Calculated properties

formula & symmetry & case & functional & result \\
\hline
Ag$_2$Ti$_2$ScIn & No. 107 & - & PBEsol & incompressibility 101 GPa \\
ReRb$_2$CsO$_4$ & No. 82 & (001) biaxial strain, ε = +2.4% & HSE06 & atomic volume 23 Å^3/atom \\
ordered Al$_{0.5}$In$_{0.5}$Sc & No. 63 & - & PBEsol & formation energy from the elements -0.5 eV per atom \\
NbHfGe$_2$ & No. 44 & - & PET-OMat-S (machine-learned potential) & atomic volume 20 Å^3/atom \\
SrNiCuAl & R3m & - & r2SCAN-L & formation energy from the elements -0.3 eV per atom \\
Pd$_2$GaMg & No. 225 & - & SevenNet-0 (machine-learned potential) & lowest optical-branch frequency at the BZ center (negative for an imaginary mode) 71.28 cm-1 \\
TiZrHfN$_3$ & No. 156 & - & PET-OMat-S (machine-learned potential) & incompressibility 243 GPa \\
CaPtSi2 & P63/mmc & - & r2SCAN & density of states N(E) averaged over approximately E$_F$ ± 0.2 eV 0.354 states/eV per atom \\